First-principles data

According to r²SCAN+rVV10, a surface F atom (bonded to Hf; 0.5 Å below the adsorbate-free surface's top heavy atom) beside intact adsorbed CF3COOH on fluorinated monoclinic HfO2(-111) surface (18.3 F/nm²) (surface coverage 0.76 nm⁻²) (remark: the surface is metastable, as it has a lower form; a bond of the surface opens) has a F–Hf bond length of 1.91 Å.